DFT results

ordered Sr0.5Ca0.5AlO3 (space group P4/mmm, #123); LDA; theoretical band gap: 0.00 eV
CoPdGe2 (space group P21); GGA-PBEsol; lattice constant a: 4.767 Å; lattice constant b: 4.744 Å; lattice constant c: 4.876 Å; density: 9.355 g/cm³; mean distance to the nearest neighbour: 2.396 Å; β of the conventional cell: 90.31 °
ordered Ba0.5Ca0.5CdO2 (space group P4/mmm, #123), on the lattice of SrCaCd2O4; GGA-PBE; mean distance to the nearest neighbour: 2.317 Å; mean distance from the Ba site to its 8 nearest neighbours: 2.823 Å
Cs3SbAsBr9 (space group P3m1, #156), on the lattice of Cs3SbAsI9; GGA-PBE; electron effective mass: 0.69 m_e
hexagonal tungsten mononitride (space group P-6m2, #187), +0.5% uniaxial strain along [1-100]; GGA-PBEsol (remark: without LO-TO splitting); highest zone-center phonon: 484 cm-1
ordered Hf0.75Zr0.25N (space group Pm-3m, #221); GGA-PBE; Poisson's ratio (Hill average): 0.256; longitudinal speed of sound in a polycrystal: 6.263 km/s; transverse speed of sound in a polycrystal: 3.585 km/s; elastic Debye temperature: 520.6 K
W2Te3S, sheet; GGA-PBEsol (remark: doubtful); ionization potential: 5.13 eV
potassium niobate (KNbO3) (space group Pm-3m, #221), on the lattice of AgNbO3; GW (G0W0 from PBE); theoretical band gap: 2.59 eV